Computed values

Task: estimate the GGA-PBEsol result for the band of the rock of CH3 bonded to N (mixed with the antisymmetric Hf-N stretch of N bonded to two C and Hf; the 3rd highest in wavenumber of 3 such; 2 modes per cell) at the reacting site after the step N-H* + Hf(NMe2)4 → N-Hf(NMe2)3* + HNMe2 on β-Si3N4(0001) with 6.0 NH2 and 6.0 NH per nm² (1.5 nm² cell) (remark: not checked against measurements; the product may have lower forms).
Answer: infrared band strength per cell for out-of-plane polarisation 7.8 km/mol

Q: What does r2SCAN+rVV10 give for the band of the wag of H bonded to B and Si (mixed with the motion of the slab's own bonds; twist of BH2 bonded to two Si; one mode per cell) at the reacting site after the step B2H6(g) → BH3* + BH3(g) (at the two atoms of one dimer (bare Si and bare Si)) on Si(001)-(2×1) surface terminated with hydrogen except at the reaction site (lateral cell size 2.4 nm²) (remark: not checked against measurements; this method's intensities are noisy on Si and Ge, and weak ones by twofold or more; the product may have lower forms; less sure, as it couples to atoms that were held)?
A: The infrared band strength per cell for out-of-plane polarisation is 0.0 km/mol.

Q: What does r2SCAN+rVV10 give for the band of the antisymmetric C-H stretch of CH3 bonded to N (the 2nd highest in wavenumber of 4 such; one mode per cell) at the reacting site after the step Hf(NEtMe)4 → Hf(NEtMe)3* + NEtMe* on bare α-quartz SiO2(0001), closed by siloxane bridges (lateral cell size 1.4 nm²) (remark: not checked against measurements; the product may have lower forms)?
A: The infrared band strength per cell for out-of-plane polarisation is 0.5 km/mol.